We ran r2SCAN on HSE06 geometries on Ga at the Sn position in rutile SnO2 (charge +1, spin 1, about C2v symmetry, nucleus: Sn with 6 O at 2.06 to 2.07 Å, 4.68 Å from the atom with the most spin, mean of 2 alike) (remark: the isotropic part lacks core polarization) and found that its isotropic ¹¹⁹Sn hyperfine coupling a is 10.0 MHz and its axial ¹¹⁹Sn hyperfine coupling b (A∥ = a + 2b) is 0.20 MHz. We ran DD-PBE0 on HSE06 geometries on Sn at the Si position in alpha-quartz SiO2 (charge -1, spin 1/2, about C1 symmetry, nucleus: Sn with 4 O at 1.98 to 2.07 Å, part of the defect and with the most spin) (remark: a lower, rearranged state exists; the isotropic part lacks core polarization) and found that its isotropic ¹¹⁹Sn hyperfine coupling a is -14802 MHz and its axial ¹¹⁹Sn hyperfine coupling b (A∥ = a + 2b) is -199 MHz.